the reaction NHNH* → NHN* + H* on Hf/N-terminated HfN(100) by optB88-vdW//rev-vdW-DF2 (remark: the same calculation in rev-vdW-DF2 missed its lab check; the program warned about an electronic state) → E$_{TS}$ − E$_{IS}$, with the adsorbed reactant as initial state 1.30 eV, apparent activation energy relative to the gas-phase reactant -1.92 eV
H-covered Ge(001)-2×1, reaction H* + H* → H2(g) (recombinative desorption) at the two atoms of one dimer (Ge-H and Si-H), 2.56 nm² cell by HSE06-D3(BJ)//r2SCAN+rVV10 with a ωB97M-V cluster correction (remark: r2SCAN+rVV10 missed its lab check on barriers; a higher saddle may lie on the way; other bonds change too; the surface rearranged as it relaxed) → forward activation energy 2.45 eV, energy barrier of the reverse surface reaction, from adsorbed products 0.67 eV
gaseous IrCp(CO)(NCMe), name: (acetonitrile)(carbonyl)(cyclopentadienyl)iridium by binary-encounter-Bethe (BEB) theory on Hartree-Fock orbitals with an ωB97M-V threshold (remark: not checked against measurements; Hartree-Fock's electronic state may differ from DFT's) → 8 eV total electron ionisation (EI) cross-section 0.682 Å², 10 eV total electron ionisation (EI) cross-section 1.64 Å², 12 eV total electron ionisation (EI) cross-section 3.26 Å², 15 eV total electron ionisation (EI) cross-section 5.64 Å², 20 eV total electron ionisation (EI) cross-section 10.6 Å², 30 eV total electron ionisation (EI) cross-section 18.4 Å²
Hf-site Al in O-enriched Mo(110)/m-HfO$_{2}$(010)/Mo(110) (+5.6 O/nm²), 3.3 Å from the electrode's outer plane at interface 1, in the monoclinic HfO2, at a site bonded to 7 O, 9.4×10¹³ per cm² by r2SCAN (remark: one site in one model; includes another atom's leaving its site) → number of electrons the electrode gains from the defect, from Bader analysis -0.51, length of the shortest bond formed by the Al atom, with O 1.79 Å, Bader charge of the Al atom 2.58 e
SrTiO$_{3}$–BaTiO$_{3}$ perovskite superlattice with (110) orientation, 2 and 2 cation planes in turn, stress-free, space group Pc, pseudocubic axes a ≤ b by PBEsol on r2SCAN+rVV10 geometries (remark: not checked against measurements) → mean Born effective charge Z*$_{aa}$ of Sr 2.60 e, avg. Sr Born effective charge (BEC, bb component) 2.60 e, Born effective charge along c averaged over all Sr ions 2.55 e, mean Born effective charge Z*$_{aa}$ of Ba 2.76 e, avg. Ba Born effective charge (BEC, bb component) 2.76 e, Born effective charge along c averaged over all Ba ions 2.79 e
gaseous GaMe2(SiMe3), name: dimethyl(trimethylsilyl)gallium by ωB97X-D3(BJ) → center–ligand internuclear distance R(Ga–C) 1.980 Å, Ga–Si distance 2.404 Å, C-Ga-C bond angle 115 degrees, smallest angle between Ga–C and Ga–Si bonds at the same Ga atom 122 degrees, largest carbon–gallium–silicon bond angle 123 degrees
bare Ru(0001) versus α-cristobalite SiO2(101) with 4.9 Cl per nm², initial uptake of tricarbonyl(trimethylenemethane)ruthenium after the inhibitor (dimethylamino)trimethylsilane (100 Pa; a layer with a one-molecule gap in each cell wherever it stays), precursor at 10 Pa by transition-state theory on r2SCAN+rVV10 (no better than guessing on published processes) (remark: this method missed its lab check on sticking probabilities; first steps on ideal surfaces, not a film's selectivity; this approach missed its lab check on selectivity; uptake on Ru(0001) may be too high) → log10 of the uptake rate on Ru(0001) over that on chlorinated cristobalite (150 °C) 20.6, log10 of the uptake rate on Ru(0001) over that on chlorinated cristobalite (250 °C) 17.2, log10 of the uptake rate on Ru(0001) over that on chlorinated cristobalite (350 °C) 14.9
V_O defect in amorphous InGaZnO$_{4}$ with a low density of 4.75 g/cm³, 168-atom sample no. 3 by HSE06 (relaxed in HSE06) + transition-state theory with r2SCAN prefactors (remark: a learned potential made the glass; not checked against measurements) → E$_{a}$(D) of the defect (q = +2, 100–400 °C) 1.62 eV, log D$_{0}$ (base 10, D$_{0}$ in cm²/s) from the Arrhenius relation D = D$_{0}$ exp(-E$_{a}$/kT), q = +2, 100 to 400 °C 0.2
non-crystalline In–Ga–Zn oxide with [In]:[Ga]:[Zn] = 2:1:1, O atom (bonded to 2 In, 1 Ga and 1 Zn; 3.20 Å from the defect) at an O vacancy holding two H (charge +2; as one H on metal and a hydroxyl; the missing O was bonded to 1 In, 1 Ga and 2 Zn; nearest metals In at 1.8 Å, Zn at 2.0 Å, Zn at 2.2 Å, Ga at 2.4 Å and Zn at 3.6 Å) by LAK on r2SCAN geometries (remark: such values missed their lab check; a learned potential made the glass; the sign means little, as η is near 1) → ¹⁷O NMR quadrupolar coupling parameter C_Q -1.17 MHz
the gas-phase dissociative ionization e⁻ + CuCp(OH) → CuCp⁺ + OH + 2 e⁻ by ωB97M-V//ωB97X-D3(BJ) (remark: not checked against measurements) → E$_{th}$ (thermochemical, 0 K) 10.34 eV
aqueous conversion of [Zr(H2PO4)(OH)(H2O)6]²⁺ (dodecahedral, singlet, ligand bound by 1 phosphoryl O, protonated at phosphoryl O ×2) to [Zr(HPO4)(H2O)6]²⁺ (dodecahedral, singlet, ligand bound by 2 phosphoryl O, protonated at phosphoryl O), balanced by liquid water; ligand, in any protonation state: phosphate by PBE0-D3(BJ)/SMD//B3LYP-D4 with no outer waters (remark: not checked against measurements) → ΔG⦵ at 25 °C -9.4 kJ mol⁻¹
Ti-decorated Σ11 (113)[1$\bar{1}$0] STGB of FCC Al, substituting for Al, 7.56 solute atoms per nm² by PBEsol + Landauer transport (remark: the same calculation in r2SCAN missed its lab check on pure metals' clean boundaries; may not be converged) → excess specific resistance relative to the clean boundary 0.959 fΩ m², area-specific resistance 1.25 fΩ m², electron reflection coefficient R (mean) 65.4 %, ballistic Landauer conductance per unit area 0.5239 ×10¹⁵ S/m²
reactant complex of the gas-phase ligand exchange Al(CH3CH(CH3)O)(CH3)2 + SiH2Cl2 → Al(CH3)2Cl + SiH2ClOCH(CH3)2, singlet by ωB97M-V//ωB97X-D3(BJ) (remark: not checked against measurements) → H$_{rel}$ (298 K, separated reactants as zero) -49.1 kJ mol⁻¹
fluorinated monoclinic HfO2(001), with 7.6 bridging F per nm², recoil ejection of O from the surface, kick along the outward normal to the O atom, which has 3 O-Hf bonds to the surface and lies 1.71 Å below the highest atom, 1.06 nm² cell at 0 K by r2SCAN+rVV10 on r2SCAN geometries (remark: not checked against measurements) → rigid dissociation energy for loss of neutral O (no atoms relaxed) 10.08 eV
rock salt Al0.75Sc0.25N with B on 12.5% of the cation sites, stress-free, one quasi-random Al30Sc12B6N48 cell by r2SCAN (remark: the same calculation in r2SCAN+rVV10 missed its lab check) → energy relative to the wurtzite phase 191.3 meV per formula unit
gas-phase reaction TiCp(OMe)3 + H2 → TiCpH(OMe)2 + MeOH by ωB97M-V//PBE0-D3(BJ) (remark: not checked against measurements) → enthalpy of activation at 298 K (one step, relative to separated reactants) 145.2 kJ mol⁻¹, single-step Gibbs energy of the transition state relative to separated reactants at 298 K and 1 bar 185 kJ mol⁻¹, single-step Gibbs energy of the transition state relative to separated reactants at 500 K and 1 bar 211 kJ mol⁻¹, single-step Gibbs energy of the transition state relative to separated reactants at 700 K and 1 bar 238 kJ mol⁻¹
RhCl(PF3)2* fragmentation step giving RhCl(PF3)* + PF3* on a RhAl(110) slab with an Al/Rh mixed termination by harmonic transition-state theory on r2SCAN+rVV10//rev-vdW-DF2 (remark: the same calculation in rev-vdW-DF2 missed its lab check on barriers; it probably has a faster way to split; only an estimate, as no saddle converged) → decadic logarithm of the forward rate coefficient in s⁻¹ at 200 °C 5.8, decadic logarithm of the forward rate coefficient in s⁻¹ at 300 °C 7.2, decadic logarithm of the forward rate coefficient in s⁻¹ at 400 °C 8.1, log10 of the reverse rate constant in s⁻¹ at 300 °C, per site at unit coverages -2.1, log10 of the reactive sticking coefficient at 300 °C 0.0
Si-doped, O-deficient polar orthorhombic Pca2_1 Hf$_{0.5}$Zr$_{0.5}$O$_{2}$ with Si on 6.25% of cation sites and uncompensated vacancies on 1.56% of O sites, stress-free, one quasi-random Hf15Zr15Si2O63 cell by r2SCAN (remark: not checked against measurements; the polar phase is strongly distorted) → calculated energy gap (counting any defect levels) 2.90 eV
a-SiO$_{2}$, surface OH number density = 4.1 per nm², etch step (*O)2SiF2 + HF(g) → (*O)SiF3 + *OH (HF breaking the Si-O back bond, with a neighbouring group of the surface as the proton's relay; once the site has reacted with 1 HF), at a site where one Si atom starts bonded to F at 1.57, F at 1.58, O at 1.59, O at 1.61 Å, 1.45 nm² cell by r2SCAN+rVV10 (remark: one patch of a glass that a learned potential made; one site of one small amorphous model; the surface is metastable, as it has a lower form) → transition-state Bader charge of the reacting Si atom 3.39 e, transition-state Bader charge of the reacting F atom -0.87 e
reaction TiCl* + H* → Ti* + HCl* on Si-terminated C54-TiSi2(111) by optB88-vdW//rev-vdW-DF2 (remark: this method puts whole depositions too far uphill) → ΔE$_{rxn}$ (species adsorbed separately) 2.22 eV
pristine InP(110), reaction AsH3(g) → AsH2* + H* (dissociative adsorption; AsH2 goes to the In atom and H to the P atom) at two bonded surface atoms (bare In and bare P), 1.47 nm² cell by r2SCAN+rVV10 (remark: its k-points omit Γ, so the gap may be too wide) → top of the slab's occupied states referenced to vacuum before the step -5.61 eV, lowest unoccupied energy level of the starting slab with respect to vacuum -3.66 eV
near-interfacial V_O in an amorphous Al$_{2}$O$_{3}$/InGaZnO$_{4}$ bilayer, both layers amorphous, 1.5 Å into the amorphous InGaZnO4 from interface 1, total charge +2, reaction: H in the O vacancy + H on a nearby anion → the vacancy + H2 by r2SCAN + transition-state theory with a kT/h prefactor (remark: one path at one site in one model; not checked against measurements) → lg(k$_{f}$/s⁻¹), ZPE-corrected, at 125 °C -2.7, lg(k$_{f}$/s⁻¹), ZPE-corrected, at 400 °C 3.9
Si(100)-(2×1) surface with every surface dimer terminated by one H per atom, etch step H2O2(g) → H2O (near the surface, with no covalent bond to it) + O (on the site's own Si and its neighbour Si), with the surface's Si-Si parted (the first reaction of H2O2 near the Si-H end group's bond of (*Si)2(*SiH)SiH), 1.18 nm² cell by rev-vdW-DF2//r2SCAN+rVV10 (remark: not checked against measurements) → initial-state adsorption energy E$_{ads}$ (negative values indicate binding) -0.27 eV, product energy with respect to the separated reactants -5.10 eV
SiH3N(C(CH3)(NCH(CH3)2))(CH(CH3)2) adsorbed on Ni-terminated δ-Ni2Si(100) (axes b < a < c) by optB88-vdW//rev-vdW-DF2 (remark: the same calculation in rev-vdW-DF2 missed its lab check on binding energies) → harmonic Gibbs free energy of adsorption at 10 Pa and 200 °C -1.21 eV, harmonic Gibbs free energy of adsorption at 10 Pa and 300 °C -0.88 eV, harmonic Gibbs free energy of adsorption at 10 Pa and 400 °C -0.55 eV